{"compound": "HfTiRh2", "space_group": "I4/mmm", "system": "(1 1 2) face", "method": "r2SCAN", "γ_surf [J m-2]": 1.59}
{"compound": "Th2CF", "space_group": "R-3m", "method": "r²SCAN+rVV10", "magnetic moment [Bohr magnetons per atom]": 0.00}
{"compound": "Y8O10(O2)F2", "space_group": "Cm", "method": "r2SCAN", "volume [A^3/atom]": 13.2}
{"compound": "Na2GeO3", "space_group": "Cc", "system": "(1 1 0) face", "method": "r2SCAN", "remark": "perhaps lowered by a distortion", "γ_surf [J m-2]": 0.79}
{"compound": "CsCu2PS4", "space_group": "Pmn21", "method": "r2SCAN", "crystal density [g/cm3]": 3.48, "E_hull (compound itself excluded from the hull) [meV atom⁻¹]": 63, "cohesive energy per atom [eV per atom]": 3.56}
{"compound": "AlTaO4", "space_group": "I41md", "measured": "AlTaO4 (alumotantite, Pbcn): density 7.47 g/cm³", "method": "r²SCAN+rVV10", "crystal density [g/cm3]": 7.35, "E_hull (compound itself excluded from the hull) [meV atom⁻¹]": 45, "cohesive energy per atom [eV per atom]": 7.13}
{"compound": "TaMo7Ge8Si8", "space_group": "P4mm", "method": "r2SCAN", "magnetic moment [Bohr magnetons per atom]": 0.00}
{"compound": "CaWN2", "space_group": "P-6m2", "system": "(0001) surface", "method": "r2SCAN", "vacuum work function [eV]": 3.04}